| crystal | symmetry | case | method | remark | ⁶⁹Ga isotropic hyperfine coupling [MHz] | ⁶⁹Ga anisotropic hyperfine parameter b (A∥ = a + 2b) [MHz] |
|---|---|---|---|---|---|---|
| wurtzite GaN | P63mc | interstitial Au, charge +2, spin 1/2, about Cs symmetry, nucleus: Ga with 4 N at 1.94 to 1.96 Å, 3.24 Å from the atom with the most spin | PBEsol on HSE06 geometries | the isotropic part lacks core polarization | -7.65 | 0.45 |
| beta-Ga₂O₃ | C2/m | S incorporated on the O sublattice, charge +1, spin 1/2, on the O site with 3 Ga at a mean 1.91 Å, about C1 symmetry, nucleus: Ga with 3 O at 1.80 to 1.83 Å and 1 S at 2.22 Å, 2.22 Å from the atom with the most spin | r2SCAN on HSE06 geometries | this charge is never the stable one; the isotropic part lacks core polarization; in a test radical the isotropic part was over 25% off the all-electron value | -45.7 | -1.77 |
| cubic GaAs | - | Co incorporated on the Ga sublattice, charge -1, spin 3/2, about Td symmetry, nucleus: Ga with 4 As at 2.43 to 2.46 Å, 3.98 Å from the atom with the most spin, mean of 12 alike | HSE | the isotropic part lacks core polarization | 11.7 | 0.68 |